First-principles data

Calculations on Ta4Nb3Co6 (R-3m) with r²SCAN yield a volume dependence of the magnetic moment, ∂ln m/∂ln V of 15.7 and a bulk modulus of elasticity of 159 GPa.
With r²SCAN, we obtain for Sc3VNi12 (P4/mmm) a volume dependence of the magnetic moment, ∂ln m/∂ln V of 1.81 and a bulk modulus of elasticity of 177 GPa.
Calculations on Ce2Fe2O3S2 (I4/mmm) with r²SCAN yield a volume dependence of the magnetic moment, ∂ln m/∂ln V of 0.34 and a bulk modulus of elasticity of 86.2 GPa.
Calculations on FeNiIr2 (I-4m2) with r²SCAN yield a volume dependence of the magnetic moment, ∂ln m/∂ln V of 0.96 and a bulk modulus of elasticity of 269 GPa.
Calculations on Fe2Al (Pnma) with r²SCAN yield a volume dependence of the magnetic moment, ∂ln m/∂ln V of 0.81 and a bulk modulus of elasticity of 141 GPa.
With r²SCAN, we obtain for Sc2Fe3Co (R-3m) a volume dependence of the magnetic moment, ∂ln m/∂ln V of 0.83 and a bulk modulus of elasticity of 128 GPa.
Calculations on Ti4MoBi2 (I4/mcm) with r²SCAN yield a volume dependence of the magnetic moment, ∂ln m/∂ln V of 1.12 and a bulk modulus of elasticity of 79.7 GPa.
With r2SCAN+U, we obtain for Ba3ScTi2O8 (P-3m1) a volume dependence of the magnetic moment, ∂ln m/∂ln V of 0.19 and a bulk modulus of elasticity of 94.2 GPa.